Task: estimate the PBE+D3(BJ) result for ordered MoS1.5Se0.5 in P3m1 (+1.5% biaxial strain parallel to (0001)).
Answer: volume 18.3 Å³/atom